First-principles data

ZrTiPd (space group P4/nmm), +0.8% biaxial strain in the (001) plane by rSCAN -> calculated band gap 0.00 eV
Ga$_3$AlCO$_4$ (space group Cc, no. 9) by DFT-LDA -> volume 13.1 Å³/atom
rhombohedral AlLaO$_3$, strained +1.5% in shear between [1$\bar{1}$00] and [11$\bar{2}$0] by DFT (PBEsol) -> energy relative to the unstrained cell 0.555 meV/atom, shear stress 1.396 GPa
NiCu$_2$Mo (space group P4/mmm, no. 123), cell parameters taken from MoRu$_2$Ni by HSE06 hybrid DFT -> lowest optical phonon at the zone centre (negative if imaginary) 145.3 cm⁻¹
SnPd$_2$Li (space group Fm$\bar{3}$m, no. 225) by DFT (PBEsol) -> formation energy -0.66 eV/atom
AlSc$_3$O (space group Cmmm, no. 65) by MACE-MPA-0 (machine-learned potential) -> formation energy -1.46 eV/atom
PbMgCs$_2$Se$_4$ (space group I$\bar{4}$2m, no. 121) by r2SCAN+rVV10 -> volume 32.9 Å³/atom
BaAg2Sn2 (space group I4/mmm), +0.75% biaxial strain in the (100) plane by HSE06 hybrid DFT (remark: without LO-TO splitting) -> highest zone-center phonon 155 cm-1
B$_2$AsP (space group P$\bar{4}$m2, no. 115), 1:1 superlattice by r2SCAN meta-GGA -> density 4.188 g/cm³, mean distance to the nearest neighbour 2.001 Å, lattice constant a 3.293 Å, lattice constant c 4.663 Å, mean distance from P to its 4 nearest neighbours 1.984 Å, mean distance from As to its 4 nearest neighbours 2.051 Å
ordered AgBSe$_{0.5}$Te$_{1.5}$ (space group C2, no. 5), +3% biaxial (001) strain at constant perpendicular cell length by r2SCAN meta-GGA -> static dielectric constant 12.2
ordered Sn$_{0.25}$Ge$_{0.75}$S$_{0.75}$Te$_{0.25}$ (space group Pm, no. 6) by r2SCAN+rVV10 -> mean distance from S to its 3 nearest neighbours 2.482 Å
CuAg$_4$ (space group Fmmm, no. 69) by r2SCAN-L -> density of states within about 0.4 eV of the Fermi level 0.261 states/eV per atom